Computed values

At the RPBE on r²SCAN+rVV10 geometries level, Zr (single atom) / free-standing pristine 1L 1T-HfSe2 (remark: the same calculation in r2SCAN+rVV10 missed its lab check; may not be converged) shows an E_bind at the most favourable binding site, free-atom reference, positive when bound of 4.39 eV and a penetration transition-state energy vs. free atom of -2.52 eV. At the RPBE on rev-vdW-DF2 geometries level, one Re atom on free-standing monolayer 1H-NbS2 with two S vacancies, one in each face and as close as they can be (remark: the same calculation in r2SCAN+rVV10 missed its lab check) shows an E_bind at the most favourable binding site, free-atom reference, positive when bound of 5.70 eV, a penetration transition-state energy vs. free atom of -3.60 eV, an energy of the lowest-energy site referenced to the adatom on the pristine sheet of -0.08 eV and an energy difference between the penetration transition state and an adatom on the pristine sheet, positive if the transition state is higher of 2.01 eV. At the r²SCAN+rVV10 level, one oxygen atom on free-standing monolayer hexagonal BN with a four-atom pore made by removing one B and its three neighbours (remark: barely checked against measurements) shows an E_ads at the preferred site (vs. isolated atom, > 0 if bound) of 9.36 eV, an adsorption energy referenced to ½ O2, at the deepest site of -6.56 eV and a deepest-site energy referenced to an adatom on the defect-free sheet of -7.82 eV. According to rev-vdW-DF2 on r²SCAN+rVV10 geometries, Pb/InSe monolayer with one upper-face Se monovacancy (one Pb atom, no substrate) (remark: the same calculation in r2SCAN+rVV10 missed its lab check) has an E_bind at the most favourable binding site, free-atom reference, positive when bound of 2.32 eV, a penetration transition-state energy vs. free atom of -1.11 eV, an energy of the lowest-energy site referenced to the adatom on the pristine sheet of -0.87 eV and an energy difference between the penetration transition state and an adatom on the pristine sheet, positive if the transition state is higher of 0.35 eV. According to RPBE on rescaled r²SCAN geometries, the Mn_Al + O_i defect complex in ruthenium monoaluminide (RuAl) (space group Pm-3m) (CsCl-type structure, 108-site supercell) (remark: not checked against measurements; the lone Mn would take another site where the host is poor in Ru) has a binding energy of the lowest-energy configuration found (positive = attractive) of 0.026 eV. At the rev-vdW-DF2 on r²SCAN+rVV10 geometries level, Zr/h-BN free-standing monolayer with a pentagon-heptagon grain boundary, tilt angle 21.8°, homoelemental N-N bonds (one Zr atom) (remark: the same calculation in r2SCAN+rVV10 missed its lab check) shows an E_bind at the most favourable binding site, free-atom reference, positive when bound of 4.62 eV and an energy of the lowest-energy site referenced to the adatom on the pristine sheet of -3.53 eV. According to RPBE on rescaled r²SCAN geometries, the Co_Cu + O_i defect complex in copper (Cu) (space group Fm-3m) (supercell, N_sites = 108) (remark: not checked against measurements) has a binding energy of the lowest-energy configuration found (positive = attractive) of 0.235 eV. According to r²SCAN+rVV10, a single F atom on freestanding graphene with a pore formed by removing one C₆ ring and replacing the 6 edge atoms with O (remark: barely checked against measurements) has an E_ads at the preferred site (vs. isolated atom, > 0 if bound) of 2.41 eV, an adsorption energy referenced to ½ F2, at the deepest site of -1.57 eV and a deepest-site energy referenced to an adatom on the defect-free sheet of -0.89 eV.